Zr$_5$Al$_2$C$_3$ (C2/m, #12), Hf atom occupying a Zr lattice site (site 3 of 3), substitution level 1/15 | DFT-PBEsol | lattice constant a 5.711 Å | lattice parameter b 3.297 Å | cell length c 17.25 Å | ⟨d⟩ from the doped site to its 3 NNs 2.251 Å | relative variation of the volume per atom -0.286 %
sodium lutetium sulfide (NaLuS$_2$) (R-3m, #166), (11-20) slab, 5.7 Å slab | PBE+D3 | E$_{vac}$ − E$_{VBM}$ 4.30 eV
W$_3$S$_5$Te (Cm, #8), nanosheet, 1 layer thick | DFT (LDA) (remark: doubtful) | E$_{vac}$ − E$_{VBM}$ 5.34 eV
zinc-blende ZnTe, (110) slab, 6.6 Å slab | bond-order (force field) | E$_{surf}$ 0.74 J/m²; vs experiment: surface energy 0.56 J/m² ((110) face, fracture energy, fracture experiments)
CoPd$_2$Ni (Pmm2, #25), (110) slab, 8.5 Å slab | RPBE | N(E) within ~0.2 eV of E$_F$ 1.179 states/eV per atom | degree of spin polarisation around E$_F$ -73.19 % | maximum spin magnetic moment on a single atom 2.014 μ_B
Hf6Al2CN (C2/m), neutral Al vacancy, 30-atom cell, from the pure elements | DFT-PBEsol | ΔE$_f$ 2.89 eV
PbWS4 (I41/a), (001) surface, 7.8 Å film | DFT-r2SCAN | E$_{vac}$ − E$_{VBM}$ 6.26 eV
TiSnPt$_2$S$_2$Se$_6$ (Cm, #8) | rev-vdW-DF2 | mean nearest-neighbour (NN) distance of tin for a coordination number of 6 2.657 Å | mean nearest-neighbour (NN) distance of titanium for a coordination number of 6 2.579 Å
tantalum disilicide (TaSi$_2$) (P3$_2$12, #153), neutral Ta vacancy, 27-atom simulation cell, Ta-rich chemical potentials | DFT-r2SCAN | ΔE$_f$ 3.70 eV
Mg2ZnSi3N6 (Cm) | PET-OMAD-S+D3(BJ) (machine-learned potential) | arithmetic mean of the Voigt and Reuss shear moduli 83.14 GPa | aggregate Young's modulus Y (VRH) 214.7 GPa | highest Γ-point phonon frequency of the simulation cell 1036 cm⁻¹ | ZnSiN$_2$–MgSiN$_2$ mixing energy (R3m endmembers as reference) -8.648 meV atom⁻¹
Pb$_3$C$_2$Ge (P3m1, #156), (11-20) slab, 3.9 Å slab | DFT-r2SCAN | E$_{surf}$ 0.32 J/m²
PtVSi (P6$_3$/mmc, #194), (10-10) slab, 14.6 Å slab | DFT-PBEsol | calculated band gap E$_g$ 0.00 eV
GaAl3Sb2As2 (Amm2), neutral As-on-Al antisite (site 2 of 2), 32-atom cell | DFT-r2SCAN | calculated gap between the highest occupied and lowest unoccupied levels 0.000 eV
wurtzite gallium nitride | AM05 | calculated band gap E$_g$ 1.99 eV; vs experiment: band gap 3.4 eV (wurtzite, at Γ)
alumina (Al$_2$O$_3$) (R-3, #148), (11-20) slab, 4.8 Å slab | SevenNet-l3i5+D3(BJ) (machine-learned potential) | E$_{surf}$ 1.76 J/m²; vs experiment: Al2O3 (phase not stated): mean surface energy 0.905 J/m² (polycrystal)
GaAl2PSbAs (P1) | DFT-PBEsol (remark: doubtful) | electron effective mass 0.34 m_e